Calculated properties

* Fe3LiMo2O8 (C2/m, No. 12): r2SCAN+U highest magnetic moment on any atom 3.93 μB, magnetization 0.00 T, energy of the lowest non-ferromagnetic order relative to the ferromagnetic state -275 meV per magnetic atom
* Ni5SbSe2 (I4/mmm): r2SCAN meta-GGA bulk modulus B0 39 GPa
* Y2ZnNiSe5 (P63/mmc): r2SCAN+rVV10 magnetic moment per atom 0.00 Bohr magnetons per atom
* La4N7NiTi2 (P4_2/mmc, No. 131): DFT (PBEsol) bulk modulus B0 142 GPa
* Cu2S3Ti (Cc, No. 9), without spin polarization: r2SCAN+rVV10 ρ_calc 4.09 g cm⁻³, atomization energy per atom 4.61 eV per atom
* Br2CaO6 (Fdd2, No. 43): r2SCAN meta-GGA volume per atom 14.7 Å^3/atom
* CsEuYF7 (Cm): r2SCAN+rVV10 volume per atom 17.9 Å^3/atom
* U2Ir3Zn (P63/mmc), (10-11) surface: r2SCAN meta-GGA E_vac − EF 3.11 eV